Simulation summary

Formula  Case  Functional  Result
the gas-phase abstraction NiCl2 + SiH3 → NiCl + SiH3Cl  -  ωB97X-D3(BJ)  internuclear separation of the reacting Ni–Cl bond in the first reactant 2.07 angstrom; Mayer bond order of the first reactant's reacting nickel–chlorine bond 1.15; Hirshfeld partial charge on the Ni atom of the first reactant 0.41 e
gas-phase protolysis Ni(tmeda)Cl2 + HI → Ni(tmeda)ClI + HCl  tmeda: tetramethylethylenediamine  ωB97X-D3(BJ)  internuclear separation of the reacting Ni–Cl bond in the first reactant 2.21 angstrom; Mayer bond order of the first reactant's reacting nickel–chlorine bond 0.83; Hirshfeld partial charge on the Ni atom of the first reactant 0.28 e; internuclear distance of the reacting H–I bond in the second reactant 1.61 angstrom; Mayer bond order in reactant 2 of the H–I bond involved in the reaction 0.99